DFT results

Q: What does DSH give for Al2S2IBr (Cm) (shear strain of +3.6% between the [010] and [100] directions)?
A: The calculated min. direct gap is 4.035 eV.

Q: What does BEEF-vdW give for LaNiCuZn (R3m)?
A: The density of states within about 0.2 eV of the Fermi energy is 0.702 states/eV per atom and the mean magnitude of the group velocity on the Fermi surface is 4.148 10⁵ m/s.

Q: What does GGA-PBEsol give for SrRhSi (P4/nmm)?
A: The elastic stiffness c33 is 25.66 GPa, the elastic stiffness c44 is 25.20 GPa, the Poisson's ratio νH in the Hill approximation is 0.175, the longitudinal sound velocity vl (polycrystalline) is 4.009 km s⁻¹, the S-wave velocity of the polycrystalline material is 2.515 km s⁻¹ and the ΘD (elastic) is 288.1 K.

Q: What does LDA give for SrPdGe3 (I4mm)?
A: The density of states within about 0.2 eV of the Fermi energy is 0.354 states/eV per atom.

Task: estimate the PET-OMAD-S (machine-learned potential) result for Lu2TaNbSe8 (C2).
Answer: formation energy per atom -0.97 eV atom⁻¹

Task: estimate the HSE06 result for W2NbMo5 (C2/m).
Answer: calculated E_gap 0.00 eV

Task: estimate the PET-MAD-S 1.6 (machine-learned potential) result for CsBeP (P-6m2).
Answer: elastic stiffness c44 20.93 GPa, Poisson's ratio νH in the Hill approximation 0.198, longitudinal sound velocity vl (polycrystalline) 4.779 km s⁻¹, S-wave velocity of the polycrystalline material 2.933 km s⁻¹ and ΘD (elastic) 333.9 K

Q: What does PET-OMAD-S (machine-learned potential) give for YAgS2 (P2/m)?
A: The lowest zone-centre optic mode frequency (negative when imaginary) is 56.31 1/cm.

Task: estimate the mBEEF result for NaLiTe (P4/nmm).
Answer: effective mass of electrons 0.45 m_e

Task: estimate the GGA-PBEsol result for Hf2WAu (P4/mmm).
Answer: atomic volume 18.4 A^3/atom

Task: estimate the MS2 result for ScRhAu2 (P4/mmm) (+1.5% uniaxial strain along [110]).
Answer: density of states within about 0.2 eV of the Fermi energy 0.142 states/eV per atom, strain energy Es 1.265 meV atom⁻¹ and stress along the uniaxial loading direction (positive for tension) 1.806 GPa

Q: What does r²SCAN give for Pt10InSn (C2/m)?
A: The calculated E_gap is 0.00 eV.

Q: What does HSE06 give for Rb2LuScS4 (P2/m)?
A: The calculated min. direct gap is 2.965 eV.

Task: estimate the r²SCAN result for CsNaSe (P-6m2).
Answer: calculated min. direct gap 2.155 eV

Task: estimate the r2SCAN+SOC result for MgZnGe2P4 (I-4).
Answer: orientationally averaged effective hole mass (harmonic average) 0.264 m_e

Q: What does r2SCAN+rVV10 give for MoTeSe (Cm)?
A: The density ρ is 7.161 g/cm3, the mean distance to the closest neighbouring atom is 2.591 Å, the cell parameter a is 14.00 Å, the b lattice parameter is 3.425 Å, the c is 10.41 Å and the lattice angle β of the conventional cell is 122.5 deg.

Q: What does LDA give for ScAs3Se6 (R3m)?
A: The orientationally averaged effective hole mass (harmonic average) is 0.538 m_e.

Q: What does LDA give for Cd2SrO3 (P-3m1)?
A: The calculated min. direct gap is 0.950 eV.

Q: What does PBEsol+DMFT give for Ru6ZnSi (P4/mmm)?
A: The largest long-lived d-shell local moment in the paramagnetic state is 0.248 μB, the maximum instantaneous local moment of a d shell is 1.556 μB and the mass enhancement factor is 1.246.

Task: estimate the GGA-PBEsol result for Hf3Te2 (I4/mmm) (+1.5% [100] uniaxial strain).
Answer: calculated E_gap 0.00 eV

Q: What does PET-OMAD-S (machine-learned potential) give for V4CrFe (P4/mmm) (-1% (001) biaxial strain)?
A: The atomic volume is 11.9 A^3/atom.

Q: What does rev-vdW-DF2 give for In2Ga2TiN5 (R3m) (fixed In2Ga2AlN5 cell)?
A: The density of states within about 0.2 eV of the Fermi energy is 0.266 states/eV per atom, the spin polarization around the Fermi energy is -12.61 % and the maximum local spin moment is 0.388 μB.

Task: estimate the HSE06 result for Ga2SbB2P5 (Cm).
Answer: atomic volume 20.0 A^3/atom

Q: What does LDA give for MgCd3B8 (P6/mmm)?
A: The calculated E_gap is 0.00 eV.